Computed values

With HISS, we obtain for SnCd₂O₄ [C2/m] (remark: doubtful: it includes the strain energy of another functional's geometry) an energy relative to the Pbam structure of 78.61 meV/atom.